Crystal; Symmetry; System; Functional; Remark; Result
monoclinic NiTa2S6; C2/m, no. 12; -; r2SCAN+rVV10; -; formation energy -0.98 eV per atom
stannite Cu2ZnGeS4; I-42m; neutral S vacancy, S-rich; r2SCAN; -; "unrelaxed formation energy 3.30 eV; change of net moment 0.0 μB"
orthorhombic In2AgLa(010) slab; Cmcm, no. 63; outermost layer La, subsurface 2 In; r2SCAN; -; surface energy 0.79 J/m²
Ba2SmInSe5; Cmc21; (010) surface, ending in Se over InSe; r2SCAN+rVV10; 4f levels left out; "filled surface states above valence top 0.59 eV; tensile surface stress averaged over directions 0.4 N/m"
β-gallium(III) oxide; -; nearest-neighbor Ge_Ga–N_O pair; r2SCAN; the host may rearrange around Ge_Ga–N_O(+3); metastable transition level above valence band (+4/+3) -0.69 eV
anti-CdCl2-type Cs2O; R-3m; Tm on Cs's site; r2SCAN+rVV10 with HSE06 band edges; "further charges may be stable; 4f levels left out"; "transition level above valence band (+2/+1) 0.91 eV; transition level below conduction band (+2/+1) 1.35 eV; transition level above valence band (+1/0) 2.21 eV; transition level below conduction band (+1/0) 0.05 eV"
monoclinic SmCs3P2S8(101) slab; P2_1/c, no. 14; outermost layer Cs (out of CsS), subsurface a half-occupied layer of S, S, S (out of CsS), CsS, 2 P (out of CsP2S), CsS (out of CsP2S), Sm, 2 S, Cs (out of CsS), 2 S, a half-occupied layer of S, S, S (out of CsS) and 2 S, from the bulk band edges; r2SCAN+rVV10; 4f levels left out; ionization energy 4.56 eV
rhombohedral YRbO2; R-3m, no. 166; V_Rb; r2SCAN with HSE06 band edges; further charges may be stable; emission width at 300 K (electron capture at charge 0) 0.57 eV
orthorhombic Mg2AsN3; Cmc2_1, no. 36; Mo_As, chemical potential limit: equilibrium with host decomposition phases; r2SCAN with HSE06 band edges; -; formation energy with Fermi level in mid gap 1.07 eV
monoclinic SrBaSiS4(001) slab; P2_1/m, no. 11; outermost layer Ba, subsurface S; r2SCAN+rVV10; -; calculated gap at face 3.23 eV
3C-SiC; F-43m; N on C's site next to P on Si's site; HSE06; -; "net spin moment (charge +2) 0 μB; net spin moment (charge 0) 0 μB"
orthorhombic CuIrCo2Zr8(010) slab; C222, no. 21; outermost layer a half-occupied layer of Zr, subsurface 2 Zr; r2SCAN; -; surface energy 1.81 J/m²
monoclinic InGaZnO4 (IGZO); P2/m, no. 10; nearest-neighbor V_Ga–V_O pair, alloy with ordered site occupancy; PBE0; "v_Ga(-2) can rearrange into a lower defect; v_Ga can rearrange into a lower defect"; binding energy (positive if they attract) (v_Ga(-2) + v_O(+2) → v_Ga–v_O(0)) 2.61 eV
zircon-type holmium arsenate; -; F_O; r2SCAN with HSE06 band edges; -; "zero phonon line (hole capture at charge -1) 3.45 eV; relaxation energy (hole capture at charge -1) 1.41 eV; mean phonon energy (hole capture at charge -1) 54 meV; lower bound on the Huang Rhys factor (hole capture at charge -1) 25.9; classical barrier to nonradiative capture (hole capture at charge -1) 0.74 eV; emission peak if radiative (hole capture at charge -1) 2.04 eV"
tetragonal V2Hf(101) slab; I4_122, no. 98; outermost layer 3 V, subsurface Hf; r2SCAN; -; work function 4.29 eV
Sr4PtO6; R-3c; (01-12) surface, ending in half a plane of Sr over O, from the bulk band edges; HSE06; -; ionization energy 2.51 eV
CdSiP2; I-42d; (001) surface, ending in half a plane of P over CdSi; r2SCAN; -; "filled surface states above valence top 0.37 eV; empty surface states below conduction bottom 0.41 eV; tensile surface stress averaged over directions 1.5 N/m"
rock-salt CaS; Fm-3m; interstitial Li; r2SCAN with HSE06 band edges; -; "transition level above valence band (+1/0) 3.37 eV; transition level below conduction band (+1/0) 0.05 eV"
monoclinic Mg3CaGeN4; Cm, no. 8; Sb_Ge, chemical potential limit: equilibrium with host decomposition phases; r2SCAN with HSE06 band edges; -; formation energy with Fermi level in mid gap 2.15 eV
triclinic CaFe2P4O14(001) slab; P-1, no. 2; outermost layer a half-occupied layer of CaFe, subsurface O; r2SCAN+U; -; "outer atoms move out from slab middle (Ca) -0.29 Å; outer atoms move out from slab middle (Fe) -1.29 Å"
monoclinic ordered Sc0.125Al0.875N; Cm, no. 8; Mg_Sc; HSE06; further charges may be stable; "transition level above valence band (0/-1) 0.90 eV; transition level below conduction band (0/-1) 4.48 eV"
ZnSixGe1−xN2 (x = 0.125); Pna2_1, no. 33; substitutionally disordered alloy; r2SCAN; -; formation energy -0.41 eV per atom
NdEr3S6; P21/m; interstitial S, in the growth that favours it most; r2SCAN with HSE06 band edges; further charges may be stable; formation energy with Fermi level in mid gap 1.16 eV
cubic yttria; Ia-3, no. 206; nearest-neighbor Al_Y–Ca_Y pair; HSE06; -; "transition level above valence band (0/-1) 1.26 eV; transition level below conduction band (0/-1) 4.40 eV"